zincblende gallium monoarsenide [F-43m, #216], (V_As + H_i) complex, net charge 0 e by r2SCAN (remark: such values missed their lab check; one k-point can split like atoms by about 0.3 eV) -> initial-state As 3d BE shift vs. pristine bulk (one atom, 4.5 Å from defect center) -0.13 eV